First-principles data

## film of crystalline Mo3Ni on a-Al2O3, with 2 O/nm² at the interface
r²SCAN results
remark: a learned potential made the glass; this method failed its lab check
effective metal work function: 4.191 eV

## Sr0.5Ca0.5Zr0.25Ti0.75O3/KTa0.5Sb0.5O3 interface, strained to Sr0.5Ca0.5Zr0.25Ti0.75O3 (001)
a dielectric-dependent hybrid + spin-orbit coupling results
ΔEv (first layer relative to the second layer): 0.675 eV
calculated energy gap of the first layer: 3.859 eV
calculated energy gap of the second layer: 5.453 eV

## film of largely disordered Mg3Ru on a-ZrO2, with 4.5 O/nm² at the interface
r²SCAN results
remark: a learned potential made the glass
vacuum work function of the separated metal slab: 3.842 eV

## Al alloyed with Sb (T = 400 K)
r²SCAN results
Gibbs energy of GB segregation: -0.717 eV
E_seg at the most stable site: -1.021 eV
change in crystal volume due to one solute atom: 12.263 Å³

## O-terminated diamond(110)–Pt2Si interface
r2SCAN with HSE06 band edges results
remark: this method failed its lab check
n-type Schottky barrier: 3.48 eV
p-type Schottky barrier: 1.82 eV

## Si/GeSn (12.5% Sn) interface, strained to Ge (001)
HSE06 + spin-orbit coupling results
ΔEc (second layer relative to the first layer): 0.692 eV
ΔEv (first layer relative to the second layer): -0.777 eV
calculated energy gap of the first layer: 0.469 eV

## film of tetragonal PdHg(110) on cubic Lu2O3(110)
r2SCAN+rVV10 results
shortest interatomic distance across the interface: 2.27 Å
interface dipole (ID): 1.09 eV

## Ta(110) on Ti-ended Ti3AlC2(0001) (312 MAX structure)
r2SCAN+rVV10 results
ideal work of separation (W_sep): 4.67 J m⁻²
Wad (capped at 2γ_metal): 4.67 J m⁻²
Young contact angle θY: 51 degrees
interlayer distance at the interface: 2.54 Å

## Ti2Ga on AlN(000-1)
r²SCAN results
interfacial energy per unit area (γ_int): 2.06 J m⁻²

## chalcopyrite CuAlTe2(110)/zinc-blende AlSb(110) heterojunction
HSE06 results
remark: this method missed its lab check
ΔEc (film relative to the substrate): 0.28 eV

## R-3c Al2O3(0001) on P63/mmc GaSe(0001)
r2SCAN+rVV10 with HSE06 band edges results
ΔEv (film relative to the substrate): -2.32 eV
ΔEc (film relative to the substrate): 4.08 eV

## cubic CdS(111)A/rhombohedral InSe(0001) heterojunction
r2SCAN+rVV10 with HSE06 band edges results
ΔEv (film relative to the substrate): 0.27 eV
ΔEc (film relative to the substrate): 1.25 eV

## film of tetragonal LaOBr(001) on hexagonal Ru(10-10)
r2SCAN+rVV10 results
remark: this method missed its lab check
zero-frequency relative permittivity of the film's bulk crystal in the out-of-plane direction: 11.1
ion-clamped dielectric constant of the film's bulk crystal perpendicular to the film plane: 4.27

## AlN(000-1)–HfAl3 interface
r²SCAN results
interfacial energy per unit area (γ_int): 1.75 J m⁻²

## amorphous Si0.6Zn0.4O1.6 on GaN
r2SCAN with hybrid band edges results
remark: a learned potential made the glass; this method failed a lab check: barrier for electrons
conduction-edge offset (insulator relative to the semiconductor): 2.304 eV

## R-3m LaCuO2(01-12) on P21/c NdCuS2(110)
r2SCAN+rVV10 with HSE06 band edges results
remark: 4f levels left out
ΔEv (film relative to the substrate): -1.23 eV
ΔEc (film relative to the substrate): 0.52 eV

## Zn0.1875Cd0.8125Te/Hg0.6875Cd0.3125Se0.1875Te0.8125 on CdTe(001)
HSE06 + spin-orbit coupling results
remark: a layer has next to no gap
ΔEc (second layer relative to the first layer): -0.999 eV
ΔEv (first layer relative to the second layer): -0.261 eV
calculated energy gap of the first layer: 1.285 eV
calculated energy gap of the second layer: 0.024 eV

## Fm-3m ScSe(100) on P-4m2 InGaSb2(001) [zincblende (100)]
r2SCAN+rVV10 results
shortest interatomic distance across the interface: 2.77 Å
interface dipole (ID): -1.29 eV

## film of cubic LuS(100) on orthorhombic AlGaN2(100) [wurtzite (11-20)]
r2SCAN+rVV10 results
shortest interatomic distance across the interface: 2.33 Å
interface dipole (ID): -0.42 eV

## hexagonal Nb3S4(10-10) on cubic PtP2(110)
r2SCAN+rVV10 with HSE06 band edges results
remark: this method failed a lab check: a barrier's change between two metals on one substrate
n-type Schottky barrier: 0.94 eV
p-type Schottky barrier: 0.82 eV

## KCl(110) covered by Be(0001)
r2SCAN+rVV10 results
interlayer distance at the interface: 2.72 Å

## InAlP2(001)–Au interface
r²SCAN results
interfacial energy per unit area (γ_int): 0.39 J m⁻²

## zinc-blende AlSb(110)/chalcopyrite AgAlTe2(110) heterojunction, coincidence cell 3
r2SCAN+rVV10 with HSE06 band edges results
remark: this method missed its lab check
ΔEv (film relative to the substrate): 0.50 eV
ΔEc (film relative to the substrate): 0.09 eV

## P63/mmc Ti2AlC(0001) on Pm-3m ThTe(110)
r2SCAN+rVV10 results
separation work: 2.79 J m⁻²
shortest interatomic distance across the interface: 2.88 Å
junction contact potential: 2.13 eV